Simulation summary

AgInZn (F-43m, #216)
functional: DFT (LDA)
lowest zone-center optical phonon frequency (negative if imaginary): 116.3 cm-1